Task: estimate the r2SCAN+rVV10 result for HgCd4O5(001) (I4/m, tetragonal) (thickness t = 9.4 Å) (remark: doubtful: the average over energy may be far from the value at the Fermi level itself, and can even change the other way).
Answer: density of states N(E) averaged over approximately EF ± 0.2 eV 0.280 states/eV per atom